Calculations on the Mn-Ca pair (Mn(Ga)–Ca(Ga)) in alpha-gallium mononitride (charge 0, spin 3/2, about Cs symmetry, nucleus: N with 1 Mn at 1.77 Å, 2 Ga at 1.97 Å and 1 Ca at 2.29 Å, 1.77 Å from the atom with the most spin) with PBEsol on HSE06 geometries yield a ¹⁴N isotropic hyperfine coupling constant of -2.55 MHz, a nitrogen-14 anisotropic hyperfine parameter (A∥ − a)/2 of -1.07 MHz, an e²Qq/h (¹⁴N) of 1.17 MHz and a Voronoi spin population of the atom of 0.013 electrons. Calculations on a free-standing wire, 0.43 nm across and running along [110], of trimolybdenum silicide (space group Pm-3n) (7 atoms per repeat, as Mo5Si2, 300 K, current along the wire) with PBEsol on rescaled r2SCAN geometries (remark: not checked against measurements; functionals differ widely on its moments; gapped, so only thermal carriers conduct and the value is very unsure) yield a ballistic conductance of 0.000 G₀, a ballistic electrical conductance divided by cross-section area of 0.000 ×10¹⁵ S/m², a ballistic conductance per unit area normalised by its bulk value of 0.000 and a relative conductivity σ/σ_bulk (constant-τ approximation, same τ for both) of 0.000.